Calculated properties

crystal & space group & method & result \\
\hline
Cr$_{9}$CoB$_{6}$ & I4/m, #87 & r2SCAN & shear modulus G 193 GPa; Young modulus 441 GPa; Poisson's ratio ν 0.14; mass per unit volume 6.72 g/cm3; bulk modulus under hydrostatic loading 206 GPa; A$_{U}$ 0.10 \\
Cs$_{2}$VSe$_{3}$ & Cmcm, #63 & r2SCAN+rVV10 & number of electrons in occupied 5p states per Cs atom 6.0; centre of gravity of the occupied Cs 5p states with respect to the top of the valence band -8.60 eV; number of electrons in occupied 3d states per V atom 3.7; centre of gravity of the occupied V 3d states with respect to the top of the valence band -1.78 eV; number of electrons in occupied 4p states per Se atom 4.8; centre of gravity of the occupied Se 4p states with respect to the top of the valence band -2.09 eV \\